compound  system  theory  remark  result
germanium-doped ZrO2, monoclinic P21/c polymorph, 6.25% cation-site doping  in-plane cell vectors of the polar phase's (001) plane scaled by +2% biaxial strain, own orientation of lowest energy, one special quasi-random Zr30Ge2O64 cell  r²SCAN+rVV10  -  mean Bader charge of Ge 2.51 e; mean Bader charge of Zr 2.68 e; mean Bader charge of O -1.34 e
polar o-Hf0.5Zr0.5O2 with 3.12% of the cations replaced by Ge  unstressed, disorder represented by a single Zr16Hf15GeO64 quasirandom cell  r²SCAN+rVV10  -  mean Bader charge of Ge 2.51 e; mean Bader charge of Hf 2.73 e; mean Bader charge of Zr 2.69 e; mean Bader charge of O -1.35 e
Pbca Hf0.5Zr0.5O2 doped with 6.25% Ge on the cation sublattice plus 3.12% uncompensated vacancies on the O sublattice  unstressed, disorder represented by a single Hf15Zr15Ge2O62 quasirandom cell  r²SCAN+rVV10  -  mean Bader charge of Ge 1.36 e; mean Bader charge of Hf 2.72 e; mean Bader charge of Zr 2.69 e; mean Bader charge of O -1.35 e
antipolar Pbca-Hf0.25Zr0.75O2 with 6.25% of the host cations replaced by germanium  unstressed, disorder represented by a single Zr23Hf7Ge2O64 quasirandom cell  r²SCAN+rVV10  -  mean Bader charge of Ge 2.49 e; mean Bader charge of Zr 2.69 e; mean Bader charge of Hf 2.73 e; mean Bader charge of O -1.34 e
polar o-Hf0.5Zr0.5O2 with 9.38% of the cations replaced by Ge  unstressed, disorder represented by a single Zr15Hf14Ge3O64 quasirandom cell  r²SCAN+rVV10  -  mean Bader charge of Ge 2.53 e; mean Bader charge of Hf 2.73 e; mean Bader charge of Zr 2.69 e; mean Bader charge of O -1.35 e
germanium-doped Hf0.5Zr0.5O2, monoclinic P21/c polymorph, 6.25% cation-site doping  in-plane cell vectors of the polar phase's (111) plane scaled by -1% biaxial strain, own orientation of lowest energy, one special quasi-random Hf15Zr15Ge2O64 cell  r²SCAN+rVV10  the monoclinic phase is strongly distorted  mean Bader charge of Ge 2.52 e; mean Bader charge of Hf 2.73 e; mean Bader charge of Zr 2.69 e; mean Bader charge of O -1.35 e
tetragonal (P42/nmc) ZrO2 with Ge on 9.38% of the cation sites  stress-free, one quasi-random Zr29Ge3O64 cell  r²SCAN+rVV10  -  mean Bader charge of Ge 2.50 e; mean Bader charge of Zr 2.70 e; mean Bader charge of O -1.34 e
antipolar orthorhombic (Pbca) ZrO2 with Ge on 12.5% of the cation sites, with the dopants filling adjacent cation planes in turn, normal to the polar phase's a axis  Zr28Ge4O64 cell at its equilibrium lattice parameters  r²SCAN+rVV10  -  mean Bader charge of Ge 2.50 e; mean Bader charge of Zr 2.69 e; mean Bader charge of O -1.33 e
monoclinic (P21/c) Hf0.5Zr0.5O2 with Ge on 3.12% of the cation sites and uncompensated vacancies on 1.56% of the O sites  stress-free, one quasi-random Zr16Hf15GeO63 cell  r²SCAN+rVV10  -  mean Bader charge of Ge 1.37 e; mean Bader charge of Hf 2.72 e; mean Bader charge of Zr 2.68 e; mean Bader charge of O -1.35 e
tetragonal Hf0.5Zr0.5O2 in P42/nmc with Ge at 6.25% of the cation sites and uncompensated O vacancies at 1.56% of the O sites  unstressed, disorder represented by a single Hf15Zr15Ge2O63 quasirandom cell  r²SCAN+rVV10  the tetragonal cell is distorted, and is tetragonal only on average  mean Bader charge of Ge 1.92 e; mean Bader charge of Hf 2.73 e; mean Bader charge of Zr 2.69 e; mean Bader charge of O -1.35 e